## monoclinic ordered Cd₀.₇₅Zn₀.₂₅O (space group #6), shear strain of +1.8% between the [001] and [010] directions
PBEsol results
remark: without LO-TO splitting
top optical phonon: 497 cm⁻¹